DFT results

| Compound | Symmetry | measured | Method | ΔH_f [eV per atom] |
|---|---|---|---|---|
| CaLi4C18As | No. 156 | - | r2SCAN | -0.16 |
| alpha-ThSi2-type LaSi2 | - | formation enthalpy -44.4 kcal/mol (298 K) | r2SCAN | -0.70 |
| Cu2WO4 | I41/amd | - | r2SCAN | -1.44 |
| iron nickel arsenide (FeNiAs6) | No. 12 | - | r2SCAN | -0.20 |
| barium lanthanum silver selenide (Ba2LaAg5Se6) | No. 12 | - | r²SCAN+rVV10 | -1.21 |
| niobium carbide (Nb3C4) | No. 221 | - | r2SCAN | 0.11 |
| CoNi2Si6 | P-3m1 | - | r2SCAN | -0.41 |
| LaSbSiO6 | No. 188 | - | HSE06 | -2.56 |
| magnesium nickel oxide (MgNiO2) | No. 141 | - | r²SCAN+U | -2.15 |
| Cu3AgP8 | P1 | - | r2SCAN | -0.13 |
| Cu3GaS4 | I-42m | - | r2SCAN | -0.51 |
| rhodium hydride (RhH3) | No. 71 | - | r²SCAN+rVV10 | 0.01 |
| Mo2Al2BiLaO12 | No. 7 | - | r²SCAN+U | -2.57 |
| rock-salt SrO | - | formation enthalpy -590.6 kJ/mol (298.15 K) | r2SCAN | -2.98 |
| titanium niobium nitride (TiNbN) | No. 123 | - | PBEsol | -1.18 |
| rock-salt YTe | Fm-3m | - | r²SCAN+rVV10 | -1.53 |
| strontium gold germanide (Sr2AuGe3) | No. 191 | - | r2SCAN | -0.71 |
| yttrium aluminum silicide (Y2AlSi) | No. 38 | - | PBEsol | -0.71 |
| titanium vanadium carbide (TiV2C3) | No. 139 | - | r2SCAN | -0.67 |
| Sr2ZrTiB4O12 | No. 148 | - | r2SCAN | -3.11 |
| sodium strontium nitride (Na5Sr2N) | No. 166 | - | r2SCAN | -0.25 |
| Ni4VO8PF2 | No. 4 | - | r²SCAN+U | -1.99 |
| MnAg3 intermetallic | No. 74 | - | r2SCAN | 0.03 |
| ordered In0.5Ga0.5Te | No. 160 | - | HSE06+D3 | -0.36 |